r2SCAN with independent particles and G0W0's gap, at long wavelengths gives Mg13ZnSe14 in P3m1 (gap: G0W0, wavelength: 589, thickness: 500) a zero-frequency IPA refractive index n(0) of 2.34 and a zero-frequency birefringence at the independent-particle level of 0.044.